DFT results

r2SCAN meta-GGA gives In5B2P5As2 (#44) a volume of 21.9 Å³/atom.
GGA-PBEsol predicts that TaPt (#221) has a volume of 16.6 Å³/atom.
GGA-PBEsol predicts that InGa3PSb3 (#38) (biaxially strained by +3% in the (100) plane) has a volume of 28.9 Å³/atom.
GGA-PBEsol predicts that VMoNi8 (#83) (uniaxial strain ε = +1.6% along [100]) has a volume of 11.0 Å³/atom.
SCAN+rVV10 predicts that GePtS3Se (Pm) has a volume of 20.1 Å³/atom.
MACE-MPA-0 (machine-learned potential) gives calcium peroxide (CaO2) (#15) a volume of 12.9 Å³/atom.
CHGNet 0.3.0 (machine-learned potential) gives SrCr2O5 (#11) a volume of 14.0 Å³/atom.
r2SCAN meta-GGA predicts that W3GaC2 (#194) (under 4 GPa) has a volume of 12.2 Å³/atom.
HSE06+D3 predicts that Zr2PtS6 (#162) (biaxially strained by +2% in the (0001) plane) has a volume of 22.8 Å³/atom.
rev-vdW-DF2 predicts that HfZrV2Se8 (#10) (under 1 GPa) has a volume of 21.8 Å³/atom.
GGA-PBEsol gives Ir2Bi5O12 (#12) a volume of 14.4 Å³/atom.
r2SCAN+rVV10 predicts that CaSc2In4 (#139) has a volume of 24.5 Å³/atom.